According to PET-OMAD-S (machine-learned potential), the (010) face of LiSrSb (space group Pnma) (4.7 Å thin film) has a γ_surf of 0.65 J/m^2.
According to DFT-PBEsol, Al3GaP4 (space group P-43m) (remark: doubtful: it includes the strain energy of another functional's geometry) has an enthalpy of mixing ΔH_mix from the F-43m end members AlP and GaP of 2.831 meV/atom.
At the DFT (LDA) level, the (001) face of ZrNi4As2 (space group P4_2/mnm) (7.4 Å thin film) shows a work function Φ of 4.71 eV.
According to AM05, a neutral Al interstitial in InGa3Al2As6 (space group P3m1) (36-atom cell, from the pure elements) (remark: doubtful: it includes the strain energy of another functional's geometry) has a formation energy of 2.76 eV.